Y6GaSi2 (Immm) / DFT (r2SCAN) / reflectivity for light of wavelength 450 nm: 49 % / reflectivity for light of wavelength 550 nm: 49 % / reflectivity for light of wavelength 633 nm: 52 % / reflectivity for light of wavelength 650 nm: 53 %